Calculations on BCl3 adsorbed on buckled-dimer p(2×2) phase of the clean (100) face of germanium (1.28 nm² periodic slab model) with transition-state theory on HSE06-D3(BJ)//r2SCAN+rVV10 (remark: not checked against measurements; the adsorbed molecule has a nearly broken bond) yield a Arrhenius activation energy of molecular desorption (250 °C) of 0.98 eV, a log10 of the rate constant of molecular desorption in s⁻¹ (150 °C) of 4.2, a log10 of the rate constant of molecular desorption in s⁻¹ (250 °C) of 6.4, a log10 of the rate constant of molecular desorption in s⁻¹ (350 °C) of 7.9 and a log10 of the rate constant of molecular desorption in s⁻¹ (450 °C) of 9.0. With transition-state theory on rev-vdW-DF2//r2SCAN+rVV10, we obtain for bis(ethylcyclopentadienyl)ruthenium adsorbed on a full inhibitor layer of hexafluoroacetylacetone (enol) (bound by Hhfac → C5HO2F6* + ½ H2; 2.5 per nm²), less one molecule per cell, on bare Ru(0001) (1.57 nm² cell) (remark: not checked against measurements; with estimated vibrations) a Arrhenius activation energy of molecular desorption (250 °C) of 1.22 eV, a log10 of the rate constant of molecular desorption in s⁻¹ (150 °C) of 3.9, a log10 of the rate constant of molecular desorption in s⁻¹ (250 °C) of 6.8 and a log10 of the rate constant of molecular desorption in s⁻¹ (350 °C) of 8.6. Calculations on bis(ethylcyclopentadienyl)ruthenium adsorbed on a full inhibitor layer of 3-hexyne (bound by hexyne + H* → C6H11*; 2.5 per nm²) on amorphous HfO2 with 6.7 OH per nm² (1.19 nm² cell) with transition-state theory on ωB97M-V//r2SCAN+rVV10 (remark: not checked against measurements; one patch of a glass that a learned potential made; with estimated vibrations) yield a Arrhenius activation energy of molecular desorption (250 °C) of 0.78 eV, a log10 of the rate constant of molecular desorption in s⁻¹ (150 °C) of 8.9, a log10 of the rate constant of molecular desorption in s⁻¹ (250 °C) of 10.7 and a log10 of the rate constant of molecular desorption in s⁻¹ (350 °C) of 11.9. With transition-state theory on r2SCAN+rVV10, we obtain for bis(ethylcyclopentadienyl)ruthenium adsorbed on a full inhibitor layer of hexanethiol (bound by HexSH → C6H13S* + ½ H2; 6.1 per nm²), less one molecule per cell, on bare Cu(111) (1.48 nm² cell) (remark: not checked against measurements; with estimated vibrations) a Arrhenius activation energy of molecular desorption (250 °C) of 0.55 eV, a log10 of the prefactor of molecular desorption in s⁻¹ (250 °C) of 18.2, a log10 of the rate constant of molecular desorption in s⁻¹ (150 °C) of 11.6 and a log10 of the rate constant of molecular desorption in s⁻¹ (250 °C) of 12.9. Calculations on MoCl5 adsorbed on a full inhibitor layer of butanethiol (bound by BuSH → C4H9S* + ½ H2; 5.9 per nm²), less one molecule per cell, on Mo (110), bare (1.54 nm² periodic slab model) with transition-state theory on rev-vdW-DF2//r2SCAN+rVV10 (remark: not checked against measurements; it binds more strongly between the inhibitors; the adsorbed precursor is ionized, so this holds only at about one per cell; with estimated vibrations) yield a Arrhenius activation energy of molecular desorption (400 °C) of 1.56 eV, a log10 of the rate constant of molecular desorption in s⁻¹ (250 °C) of 1.8, a log10 of the rate constant of molecular desorption in s⁻¹ (400 °C) of 5.2 and a log10 of the rate constant of molecular desorption in s⁻¹ (550 °C) of 7.3. With transition-state theory on ωB97M-V//r2SCAN+rVV10, we obtain for H2O adsorbed on a full inhibitor layer of acetylacetone (enol) (bound by Hacac + OH* → C5H7O2* + H2O; 3.1 per nm²) on amorphous Ta2O5 with 4.7 OH/nm² (1.27 nm² periodic slab model) (remark: r2SCAN+rVV10 missed its lab check on layers' densities and losses; one patch of a glass that a learned potential made; the slab has a lower form) a Arrhenius activation energy of molecular desorption (250 °C) of 0.41 eV, a log10 of the rate constant of molecular desorption in s⁻¹ (150 °C) of 10.4, a log10 of the rate constant of molecular desorption in s⁻¹ (250 °C) of 11.4, a log10 of the rate constant of molecular desorption in s⁻¹ (350 °C) of 12.0 and a log10 of the rate constant of molecular desorption in s⁻¹ (450 °C) of 12.5. Calculations on MoCl5 adsorbed on a full inhibitor layer of hexafluoroacetylacetone (enol) (bound by Hhfac + OH* → C5HO2F6* + H2O; 2.7 per nm²), less one molecule per cell, on amorphous Al2O3 with 7.2 OH/nm² (1.11 nm² periodic slab model) with transition-state theory on optB88-vdW//r2SCAN+rVV10 (remark: not checked against measurements; one patch of a glass that a learned potential made; the slab has a lower form; with estimated vibrations) yield a Arrhenius activation energy of molecular desorption (400 °C) of 0.94 eV, a log10 of the rate constant of molecular desorption in s⁻¹ (250 °C) of 9.0, a log10 of the rate constant of molecular desorption in s⁻¹ (400 °C) of 11.0 and a log10 of the rate constant of molecular desorption in s⁻¹ (550 °C) of 12.3. Calculations on tricarbonyl(trimethylenemethane)ruthenium adsorbed on Co (0001), bare (0.84 nm² periodic slab model) with transition-state theory on rev-vdW-DF2//r2SCAN+rVV10 (remark: this method missed its lab check on desorption; the adsorbed molecule has a nearly broken bond) yield a Arrhenius activation energy of molecular desorption (250 °C) of 2.72 eV, a log10 of the rate constant of molecular desorption in s⁻¹ (150 °C) of -13.8, a log10 of the rate constant of molecular desorption in s⁻¹ (250 °C) of -7.6, a log10 of the rate constant of molecular desorption in s⁻¹ (350 °C) of -3.4 and a log10 of the rate constant of molecular desorption in s⁻¹ (450 °C) of -0.4. Calculations on 2,2,6,6-tetramethyl-3,5-heptanedione (enol) adsorbed on methylated amorphous SiO2 (a model of SiOCH), with 2.8 Si-CH3 and 1.4 OH per nm² (1.45 nm² cell) with transition-state theory on r2SCAN+rVV10 (remark: not checked against measurements; one patch of a glass that a learned potential made; the slab may have a lower form) yield a Arrhenius activation energy of molecular desorption (250 °C) of 0.97 eV, a log10 of the prefactor of molecular desorption in s⁻¹ (250 °C) of 18.8, a log10 of the rate constant of molecular desorption in s⁻¹ (150 °C) of 7.3, a log10 of the rate constant of molecular desorption in s⁻¹ (250 °C) of 9.5, a log10 of the rate constant of molecular desorption in s⁻¹ (350 °C) of 11.0 and a log10 of the rate constant of molecular desorption in s⁻¹ (450 °C) of 12.0. Calculations on HfCl4 adsorbed on a full inhibitor layer of acetic acid (bound by AcOH + NH2* → C2H3O2* + NH3; 4.3 per nm²) on a-Si3N4 with 4.3 NH2/nm² and 4.3 NH/nm² (1.16 nm² periodic slab model) with transition-state theory on r2SCAN+rVV10 (remark: not checked against measurements; one patch of a glass that a learned potential made; the slab has a lower form; with estimated vibrations) yield a Arrhenius activation energy of molecular desorption (250 °C) of 1.83 eV, a log10 of the prefactor of molecular desorption in s⁻¹ (250 °C) of 18.0, a log10 of the rate constant of molecular desorption in s⁻¹ (150 °C) of -3.9, a log10 of the rate constant of molecular desorption in s⁻¹ (250 °C) of 0.3 and a log10 of the rate constant of molecular desorption in s⁻¹ (350 °C) of 3.1. With transition-state theory on optB88-vdW//r2SCAN+rVV10, we obtain for triethylaluminium adsorbed on a full inhibitor layer of (dimethylamino)trimethylsilane (bound by SiMe3(NMe2) → SiC5H14N* + ½ H2; 2.0 per nm²), less one molecule per cell, on W (110), bare (1.48 nm² periodic slab model) (remark: not checked against measurements; with estimated vibrations) a Arrhenius activation energy of molecular desorption (250 °C) of 2.33 eV, a log10 of the rate constant of molecular desorption in s⁻¹ (150 °C) of -7.3, a log10 of the rate constant of molecular desorption in s⁻¹ (250 °C) of -2.0 and a log10 of the rate constant of molecular desorption in s⁻¹ (350 °C) of 1.6. With transition-state theory on rev-vdW-DF2//r2SCAN+rVV10, we obtain for tricarbonyl(cycloheptatriene)molybdenum adsorbed on bare TiN(100) surface (1.16 nm² periodic slab model) (remark: not checked against measurements; the adsorbed molecule has a nearly broken bond) a Arrhenius activation energy of molecular desorption (250 °C) of 1.82 eV, a log10 of the rate constant of molecular desorption in s⁻¹ (150 °C) of -2.3, a log10 of the rate constant of molecular desorption in s⁻¹ (250 °C) of 1.9, a log10 of the rate constant of molecular desorption in s⁻¹ (350 °C) of 4.7 and a log10 of the rate constant of molecular desorption in s⁻¹ (450 °C) of 6.7. With transition-state theory on ωB97M-V//r2SCAN+rVV10, we obtain for tetrakis(dimethylamido)titanium adsorbed on amorphous TiO2 with 4.1 OH/nm² (1.46 nm² periodic slab model) (remark: not checked against measurements; one patch of a glass that a learned potential made) a Arrhenius activation energy of molecular desorption (250 °C) of 1.77 eV, a log10 of the rate constant of molecular desorption in s⁻¹ (150 °C) of 3.3, a log10 of the rate constant of molecular desorption in s⁻¹ (250 °C) of 7.3, a log10 of the rate constant of molecular desorption in s⁻¹ (350 °C) of 10.0 and a log10 of the rate constant of molecular desorption in s⁻¹ (450 °C) of 12.0. With transition-state theory on HSE06-D3(BJ)//r2SCAN+rVV10, we obtain for butanethiol adsorbed on Cu2O(100) with bridging OH at an areal density of 5.6/nm², standing in for copper's native oxide (1.43 nm² periodic slab model) (remark: not checked against measurements) a Arrhenius activation energy of molecular desorption (250 °C) of 0.76 eV, a log10 of the rate constant of molecular desorption in s⁻¹ (150 °C) of 8.2, a log10 of the rate constant of molecular desorption in s⁻¹ (250 °C) of 10.0, a log10 of the rate constant of molecular desorption in s⁻¹ (350 °C) of 11.2 and a log10 of the rate constant of molecular desorption in s⁻¹ (450 °C) of 12.0. With transition-state theory on r2SCAN+rVV10, we obtain for MoCl5 adsorbed on a full inhibitor layer of bis(dimethylamino)dimethylsilane (bound by SiMe2(NMe2)2 + H* → SiC4H12N* + C2H7N; 1.9 per nm²) on non-crystalline RuO2 skin on Ru(0001) carrying 3.8 OH groups per nm² (native oxide of ruthenium, modelled) (1.57 nm² periodic slab model) (remark: not checked against measurements; one patch of a glass that a learned potential made; the adsorbed precursor is ionized, so this holds only at about one per cell; with estimated vibrations) a Arrhenius activation energy of molecular desorption (400 °C) of 0.84 eV, a log10 of the prefactor of molecular desorption in s⁻¹ (400 °C) of 16.8, a log10 of the rate constant of molecular desorption in s⁻¹ (250 °C) of 8.7, a log10 of the rate constant of molecular desorption in s⁻¹ (400 °C) of 10.5 and a log10 of the rate constant of molecular desorption in s⁻¹ (550 °C) of 11.7.